Calculated properties

Ru(dmbd)(CO)3 adsorbed on Al-terminated RuAl(100) precovered with 1.9 CH3CH(CH2)CH3 per nm², 1.61 nm² cell, dmbd: 2,3-dimethylbutadiene / rev-vdW-DF2 (remark: this method missed its lab check on clean surfaces) / energy of adsorption (negative = exothermic) -1.46 eV / ΔE_ads relative to the clean surface (positive = weaker adsorption) -0.17 eV
gaseous Zn(allyl), name: (allyl)zinc / G0W0@ωB97X-D3(BJ)//ωB97X-D3(BJ) (remark: not checked against measurements) / ionization energy of occupied level 1, counted from the highest, degenerate levels grouped 7.1 eV / ionization energy of occupied level 2, counted from the highest, degenerate levels grouped 8.6 eV / ionization energy of occupied level 3, counted from the highest, degenerate levels grouped 9.3 eV / ionization energy of occupied level 4, counted from the highest, degenerate levels grouped 11.4 eV / ionization energy of occupied level 5, counted from the highest, degenerate levels grouped 12.3 eV / ionization energy of occupied level 6, counted from the highest, degenerate levels grouped 12.5 eV
MoH2(cyclo[CCHCHCHCH])Cp adsorbed on Mo/Si-terminated tetragonal MoSi2(110) / rev-vdW-DF2 (remark: an adsorbate's ring lies on the surface, and has nearly left its metal) / closest Mo(ads)–Si(surf) contact 2.48 Å / shortest Mo_ads–Mo_surf distance 3.10 Å / closest C(ads)–Si(surf) contact 2.37 Å / closest C(ads)–Mo(surf) contact 2.33 Å / closest H(ads)–Mo(surf) contact 1.92 Å / largest Mo-C bond length inside the adsorbate 2.35 Å
vapor-phase ligand metathesis of HfCl4 with In(CH3)3 giving Hf(CH3)Cl3 and In(CH3)2Cl / PBE0-D3(BJ)//ωB97X-D3(BJ) (remark: not checked against measurements) / TS enthalpy at 298 K relative to separated reactants (singlet pathway, step 2 of 2) -22.5 kJ/mol
A-type La2O3, germanium–silicon defect pair (Ge_{La}–Si_{La}), charge 0, atom: Ge with 3 O at 1.90 to 2.11 Å, part of the defect / PBEsol ΔSCF on r2SCAN geometries (remark: such values missed their lab check) / Ge 2p binding energy minus that of germanium substituting for lanthanum in charge state +1 -1.18 eV
bare rutile SnO2(110), ordered monolayer of the phosphonic acid C12H11O3P (R-PO(OH)2 → RPO3H* + H*, R = biphenyl-4-yl, H* on a surface anion), 2.33 molecules per nm², 1 per cell / r2SCAN+rVV10 on rev-vdW-DF2 geometries (remark: not checked against measurements; sensitive to the slab's thickness; protons moved, so the layer isn't quite the equation's product) / grafting energy per molecule from the vapour onto the ungrafted surface (favourable when negative) -4.78 eV
β-Si3N4 in No. 176, hafnium–vacancy defect pair (Hf_{Si}–V_{N}), 3-fold Si-coordinated N site, mean distance 1.73 Å, total magnetic moment 1 μB for q = +2 and 0 μB for q = +1 / HSE06 (remark: one charge is never the lowest (negative U); one vibration describes it poorly; such barriers missed their lab check, and real ones can be far lower) / classical hole capture barrier at charge +1 from the configuration coordinate diagram 0.35 eV
amorphous SiO2 sandwiched between Mo(110) electrodes with 1.8 additional O atoms/nm², added Ti atom (bonded to 3 O at 1.88 to 2.04 Å and 2 Mo at 2.59 to 3.51 Å; 2.5 Å into the amorphous SiO2 from the electrode's outer plane) at Ti on Si's site (2.5 Å into the amorphous SiO2 from the electrode's outer plane) in a stack / r²SCAN (remark: one small model of the interface; the stack has a lower, rebuilt form; includes a wider rearrangement of the stack) / topological (Bader) charge of Ti in the ground state 1.76 e / number of extra electrons on the core-ionised atom in bands within approximately 1 eV of the Fermi level 0.96
wurtzite AlN in P63mc, Ge on Al's site next to Zr on Al's site, charge -1, spin 1/2, about Cs symmetry, nucleus: Al with 4 N at 1.87 to 1.90 Å, 3.01 Å from the atom with the most spin, mean of 2 alike / HSE06 / quadrupole coupling constant C_Q(²⁷Al) -2.80 MHz / EFG asymmetry parameter η 0.76 / Voronoi spin population of the atom 0.028 electrons / s contribution to the site's PAW-sphere spin magnetisation 0.001 electrons / local p-channel spin population (PAW-sphere projection) 0.001 electrons / d-projected spin magnetization within the atom's PAW sphere 0.005 electrons
gas-phase reaction Mo(CO)5 + B(OH)(OSiH3)2 → MoH(OB(OSiH3)2)(CO)5, second reactant: a molecular model of boron's hydroxyl; surface modeled: silica / ωB97X-D3(BJ) (remark: the path may end in a higher isomer of the product) / change in zero-point energy on reaction -7.6 kJ/mol
Si0.5Ge0.5(100)-(2×1), with one H on each dimer atom, etch step (*Ge)SiH3 + *Ge-H → *Ge + *Ge + SiH4(g) (SiH4 leaving, with a neighbour's H; once the site has reacted with 2 H2), at the Si that starts bonded to H at 1.48, H at 1.48, H at 1.49 and Ge at 2.39 Å, whose 2.39 Å bond breaks, 1.22 nm² cell / r2SCAN+rVV10 (remark: not checked against measurements; may include the relief of strain in an etched pit; one random arrangement of the alloy) / reaction energy with the products still on the surface, before desorption 0.84 eV
shorted capacitor of polar (Pca21) Hf0.5Zr0.5O2 (001) on Ti-ended TiN(111) and under Ta-ended TaN(111), 8 cation planes thick, ordered alloy, rock-salt TiN and rock-salt TaN strained to fit the film, abrupt single-domain model, polarization counted from cubic fluorite, polarized toward the top interface / spin-polarized r2SCAN+rVV10 on geometries relaxed without spin (remark: the same calculation in HSE06 missed its lab check) / Φ_n (P pointing away from the interface) 1.03 eV / n-type Schottky barrier with polarisation pointing towards the interface 1.80 eV / hole barrier height for polarization directed away from the interface 3.60 eV / p-type Schottky barrier with polarisation pointing towards the interface 2.82 eV
hydrogen at an interstitial site near the junction of orthorhombic-phase Hf0.5Zr0.5O2(100) and amorphous Al2O3, 5.4 Å into the amorphous Al2O3 from interface 2, bonded to 1 O at charge +1, bonded to 2 Al at charge -1, Fermi level at the VBM of orthorhombic Hf0.5Zr0.5O2, against H2 molecules / r²SCAN (remark: one site in one model; not checked against measurements) / E_f (q = +1) -2.13 eV / E_f (q = 0) 2.51 eV
ferroelectric orthorhombic HfO2, substitutional lutetium impurity at the hafnium site (Lu_{Hf}), charge 0, spin 1/2, about C1 symmetry, nucleus: Hf with 7 O at 2.03 to 2.21 Å, 2.18 Å from the atom with the most spin / r2SCAN on HSE06 geometries (remark: a lower, rearranged state exists; the defect's images may have set the spin's place; the electron may be partly the host's own; the isotropic part lacks core polarization) / isotropic component of the ¹⁷⁷Hf hyperfine tensor -21.1 MHz / axial part (A∥ − A_iso)/2 of the ¹⁷⁷Hf hyperfine tensor 0.59 MHz
antiparallel bilayer of CdI2-type ZnBr2 on GaSe in AbbA CbA stacking, stacking notation starts at the bottom, capitals mark anions, common in-plane lattice imposed on the layers / HSE06 on r2SCAN+rVV10 geometries (remark: not checked against measurements) / calculated bandgap energy 2.91 eV
hydroxylated (010) surface of β-Ga2O3 with terminal and bridging OH densities of 5.8 and 5.8 nm⁻², respectively, reaction OH* + MeOH → OMe* + H2O (surface group's replacement), 1.37 nm² surface cell / HSE06-D3(BJ)//r2SCAN+rVV10 (remark: not checked against measurements; the barrier may be largely the molecule's release from another site) / E_a from the adsorbed state 0.67 eV / transition-state energy relative to the separated reactants -0.21 eV / reverse barrier from the adsorbed products 0.41 eV / energetic span δE, max(E_j − E_i) with state j after state i, desorption included 0.87 eV